Within DFT (LDA), AlMoWTi [#216] (remark: doubtful: it includes the strain energy of another functional's geometry) is found to have a formation energy of -0.12 eV atom⁻¹.
Within DFT-PBEsol, Co5WTi6 [#71] is found to have a formation energy of -0.35 eV atom⁻¹.
Within DFT-r2SCAN, AuZn3Pt8Ni8Sc4 [#42] is found to have a formation energy of -0.63 eV atom⁻¹.
Within DFT (LDA), Ga4AlN2As3 [R3m] (remark: doubtful: it includes the strain energy of another functional's geometry) is found to have a formation energy of -0.29 eV atom⁻¹.
Within DFT-r2SCAN, GaFeHf4 [#124] is found to have a formation energy of -0.22 eV atom⁻¹.
Within SevenNet-l3i5 (machine-learned potential), CuKTe [#187] is found to have a formation energy of -0.62 eV atom⁻¹.
Rh2La [#194] was studied in DFT-r2SCAN, where its formation energy equals -0.67 eV atom⁻¹.
Within PET-OMat-S (machine-learned potential), Ag8Zn2Ga [C2/m] is found to have a formation energy of -0.04 eV atom⁻¹.